Simulation summary

At the LDA on r2SCAN+rVV10 geometries level, an isolated slab with 6 metal-atom layers built from bulk P42/nmc ZrO₂ in the (101) orientation (subsurface co-doped with 1 La for Zr and 1 F for O per 45 Å² cell (second cation layer), clean, cell for indices 3.6 × 3.6 × 5.2 Å) (remark: not checked against measurements) shows a solution energy of La taking up hexagonal La₂O₃ and HF and giving off monoclinic ZrO₂ and H₂O of -1.289 eV per La and an E_vac offset change vs. undoped film (dopant-side face − far face) of 0.26 eV.
At the r2SCAN on r2SCAN+rVV10 geometries level, a freestanding (1̄11)-oriented monoclinic Hf₀.₅Zr₀.₅O₂ (P21/c) thin film with a thickness of 6 cation layers (Hf and Zr in alternate planes, bare, doped with 1 La for Hf and 1 F for O per 44 Å² cell, dopants in the middle layers) (remark: not checked against measurements) shows a solution energy of La taking up hexagonal La₂O₃ and HF and giving off monoclinic HfO₂ and H₂O of 0.143 eV per La and a size of the change in the vacuum-level discontinuity caused by doping of 0.37 eV.